Simulation summary

Compound; Space group; System; Method; Remark; Result
solid Y(C12H22NO2)3 (C12H22NO2 has SMILES CCC(C=C([O-])C(C)(C)C)=NCCOC); -; molecular crystal, space group P21/c, 4 formula units per primitive cell, hypothetical packing copied from the Er analogue; rev-vdW-DF2; -; "density 1.228 g/cm³; lattice constant along the unique axis 9.786 Å"
near-surface S out-diffusion in Ta(110); -; S coverage 1.6 nm⁻², lowest-energy subsurface site (depth ≤ 2.15 Å) → lowest-energy adsorption site; rev-vdW-DF2; "not checked against measurements; a host atom moved far off its site; the saddle leads to a state with a displaced host atom"; "overall barrier (without zero-point energy) 0.22 eV; zero-point correction to the barrier -0.02 eV; rate prefactor (300 °C) 6.8e+12 s⁻¹"
initially bare hexagonal La2O3(0001), after replacing 1.7 O per nm² by 2 F each; -; 1.20 nm² cell; r²SCAN+rVV10; from a provisional projection; "mean F-La ICOHP (added F bonded to 2 La) -3.21 eV; mean F-La bond order ICOBI (added F bonded to 2 La) 0.38"
wurtzite AlN; -; germanium–vacancy defect pair (Ge_{Al}–Va_{N}), spin state with total moment 0 μB for defect charge 0 and 1 μB for defect charge -1, metastable form of the defect at charge 0; DD-r²SCAN; "one charge is never the lowest (negative U); such barriers missed their lab check, and real ones can be far lower"; Marcus capture barrier (electron capture at charge 0) 0.11 eV
substitutional Sn on Co sites at the Σ11 (113)[1-10] symmetric tilt grain boundary of fluorite-type CoSi2; -; 0.94 nm² per solute atom; DFT-PBEsol; not checked against measurements; segregation energy from a substitutional site in bulk CoSi2 (negative if bound) (most stable site) -0.80 eV
TiSi2; #70; Cl randomly substituted for Si, mean over directions with stationary atoms, defect-to-lattice-site ratio 6.2:100, or 9% of the silicon positions; PBEsol + Kubo-Greenwood; -; "residual resistivity 102 μΩ cm; residual resistivity per defect concentration 16 μΩ cm per % of sites"
InGaZnO4 quenched into the amorphous state at 3 K ps⁻¹; -; "O atom (bonded to 2 In and 2 Zn; to 1 In and 3 Zn without the defect; 2.34 Å from the defect) at an O vacancy (charge +2; the missing O was bonded to 2 In and 2 Zn; nearest metals Zn at 2.1 Å, In at 2.2 Å, In at 2.3 Å, Zn at 2.5 Å and Ga at 2.7 Å)"; DFT-r2SCAN; "such values missed their lab check; a learned potential made the glass; includes a lasting rearrangement of the glass"; "quadrupole coupling C_Q of ¹⁷O 1.87 MHz; field-gradient asymmetry η 0.78"
reactant complex of the gas-phase insertion Al(CH3CH(CH3)O)(CH3)2 + GeH2 → Al(CH3CH(CH3)O)(GeH2CH3)(CH3); -; total electron spin 0; ωB97M-V//ωB97X-D3(BJ); not checked against measurements; enthalpy at 298 K relative to the separated reactants -144.8 kJ/mol
HfSiO4; I41/amd; P on Si's site next to a vacancy of Si, charge 0, spin 1/2, about C1 symmetry, nucleus: Hf with 8 O at 1.96 to 2.41 Å, 3.18 Å from the atom with the most spin; DD-PBE0 on HSE06 geometries; -; net spin on the atom (in its Voronoi cell) -0.001 electrons
amorphous In-Ga-Zn oxide (In:Ga:Zn = 1:2:1); -; "Ga atom (neighbours O at 1.86, 1.90 and 1.93 Å; H at 1.54 Å; nearest metal Ga at 3.21 Å; 1.54 Å from the defect) at interstitial H (charge -1; as H on metal; nearest metals Ga at 1.5 Å, Ga at 2.6 Å, Ga at 2.8 Å, Ga at 3.4 Å and Zn at 3.4 Å)"; HSE06 on r²SCAN geometries; "such values missed their lab check; a learned potential made the glass; usually not the lowest form at this charge; includes a lasting rearrangement of the glass"; "quadrupole coupling C_Q of ⁷¹Ga -29.3 MHz; field-gradient asymmetry η 0.34"
clean monoclinic HfO2(-111) surface; -; one impact of a neutral 25 eV F atom, θ = 0°, aim point 0.1 Å from the topmost Hf atom, impact parameters 1.69 Å to O at the top and 0.10 Å to Hf at 0.9 Å below the top, T = 0 K; r²SCAN molecular dynamics; "not checked against measurements; the pseudopotentials make the closest collision's repulsion too high; the total energy wasn't well conserved; one trajectory, not a mean"; "kinetic energy of the reflected F 14.72 eV; share of its energy that the reflected F keeps 58.9 %"
wurtzite ZnO; -; substitutional rhodium impurity at the zinc site, charge +2, spin 1/2, about Cs symmetry, nucleus: O with 3 Zn at 2.02 to 2.03 Å and 1 Rh at 2.05 Å, 2.05 Å from the atom with the most spin; DFT-HSE06; -; "isotropic ¹⁷O hyperfine coupling a -1.10 MHz; axial ¹⁷O hyperfine coupling b (A∥ = a + 2b) -1.95 MHz; quadrupole coupling eQVzz/h of ¹⁷O -4.37 MHz; field-gradient asymmetry η 0.01; net spin on the atom (in its Voronoi cell) 0.002 electrons"